DFT results

At the r2SCAN level, Pd_i in low quartz (SiO2) (in the most stable geometry along its diffusion pathway) (remark: a rival form or path lies close; not checked against measurements) shows an Ω_rel at q = 0 of 16.9 Å3. At the ωB97M-V//r2SCAN+rVV10 level, a full inhibitor layer of butanethiol (bound by BuSH + NH2* → C4H9S* + NH3) on amorphous Si2N2O surface terminated with 1.7 NH2, 3.4 OH and 3.4 NH groups per nm² (1.18 nm² supercell, coverage of 1.7 molecules/nm²) (remark: r2SCAN+rVV10 missed its lab check on layers' densities and losses; another form might fill its gaps; one patch of a glass that a learned potential made; the slab has a lower form; this layer may not form) shows an average ΔE of reaction per molecule of -0.29 eV and an adsorption reaction energy of the weakest-bound molecule in the layer (negative = exothermic) of -0.25 eV. At the rev-vdW-DF2 level, scission of surface-bound Mo(CO)2(NO) into surface-bound Mo(CO)(NO) and CO on Mo(110) (remark: this method puts whole depositions too far uphill) shows a reaction energy E_rxn, non-interacting separate adsorbates of 0.09 eV. At the RPBE ΔSCF on r2SCAN+rVV10 geometries level, a C atom (in C4H10NSi; bonded to 2 H, N and C; one of 2 alike) of reacted SiH3(NEt2) (split into C4H10NSi (on Ru) and 3 × H (on Ru)) on bare Ru(0001) surface (at a coverage of 0.99/nm²) (remark: its lab check passed, but had no case like this; other products may be lower) shows a C 1s binding energy (referenced to the Fermi level, calibrated to one measured line) of 285.34 eV. At the PBEsol ΔSCF on HSE06 geometries level, an O atom (bonded to 2 Si at 1.62 to 1.66 Å with an angle of 132°; 3.5 Å from the defect's centre; 1.2 Å into the amorphous SiO2 from the interface) at a Si dangling bond (backed by three Si, a model of the Pb1 centre) (charge -1; 0.5 Å into the Si from the interface) in a stack of structural model 4 of SiO2 on (001)-oriented Si (remark: atoms' shifts narrowly missed their lab check; one small model of the interface) shows a defect-induced shift in the O 1s binding energy of the same atom of -0.60 eV, an initial-state term of ΔEB(O 1s) relative to the same atom in the defect-free model of -0.58 eV and an O 1s chemical shift due to final-state effects, relative to the same atom in the defect-free system of -0.02 eV. According to PBEsol, HfO2 in the polar orthorhombic Pca2_1 structure with Si replacing 6.25% of the cations, the dopants filling adjacent (001) cation planes of the polar phase in turn (Hf30Si2O64 cell at zero stress, coherent polarization reversal in which polar layers become spacers and vice versa) (remark: not checked against measurements; another path to the same state is lower) has a ferroelectric switching barrier of 59.5 meV per formula unit. At the ωB97M-V/SMD//B3LYP-D4 level, the second transition state in the aqueous cleavage of the Si-F bond of Si(OSiH3)(OH)2-F (a cluster model of fluorinated SiO2) by acid hydrolysis with H3O⁺ (3 further explicit waters, etchant at 1 mol/L, associative path; at this point: H transfer) shows a Wiberg bond index of the Si–F bond to the leaving group of 0.50, an IAO charge on the central Si atom of 1.94 e and a leaving F atom charge (IAO) of -0.65 e. According to binary-encounter-Bethe (BEB) theory on Hartree-Fock orbitals with an ωB97M-V threshold, gaseous SiOF (name: fluorooxosilicon) (remark: not checked against measurements) has a 100 eV total electron ionisation (EI) cross-section of 4.90 Å², a 200 eV total electron ionisation (EI) cross-section of 4.20 Å², a 500 eV total electron ionisation (EI) cross-section of 2.63 Å² and a 1000 eV total electron ionisation (EI) cross-section of 1.64 Å². According to ωB97X-D3(BJ), the product complex of the gas-phase reaction Al(CH3CH(CH3)O)(CH3)2 + Si(OOH)(OSiH3)3 → Al(OOSi(OSiH3)3)(CH3)2 + CH3CH(CH3)OH (singlet; second reactant: a molecular model of a hydroperoxide; surface modeled: silica) has a relative entropy at 298 K and 1 bar (vs. separated reactants) of -236.6 J/(mol K) and a Hirshfeld group charge Q of the atoms originating from the first reactant of 0.15 e. At the G0W0 from r2SCAN + r2SCAN relaxation energies level, Ti_Si in β-Si3N4 (remark: less sure for a partly filled d or f shell; the host's gap may be too narrow; not converged with the cell's size; not checked against measurements) shows a (−/0) level relative to the valence band maximum of 4.09 eV. At the one-shot HSE06 on r2SCAN+rVV10 orbitals and geometries level, an unsupported (100) nanosheet comprising 6 cationic layers of orthorhombic Pbcn-Hf0.5Zr0.5O2 (4.9 x 5.7 x 5.2 Å reference cell for hkl, interleaved Hf and Zr planes, top and bottom surfaces each with 2 H2O adsorbed per 30 Å² cell) (remark: not checked against measurements; sensitive to the arrangement of H; the k-mesh can miss a band edge) shows an ionisation energy (mean of both faces) of 8.28 eV, an electron affinity averaged over both surfaces of 1.74 eV and a computed band gap (counting any surface states) of 6.5 eV. At the HSE06 level, O2 substituting for Te in freestanding monolayer 2H-MoTe2 (remark: a lower bound, as the guest's own compounds aren't counted; not checked against measurements) shows a formation energy at q = 0 under molybdenum-rich conditions with O2 gas as the oxygen source of -2.17 eV and a formation energy at q = 0 under tellurium-rich conditions with O2 gas as the oxygen source of -1.67 eV.